First-principles data

At the r2SCAN+rVV10 level, the reaction Si2Cl6 → SiCl3* + SiCl3* (dissociative adsorption; SiCl3 = trichlorosilyl) on clean InAs(110) (1.57 nm² cell) shows an interatomic distance of the newly created Si-As bond in the reaction product of 2.31 Å and an interatomic distance of the newly created Si-In bond in the reaction product of 2.62 Å.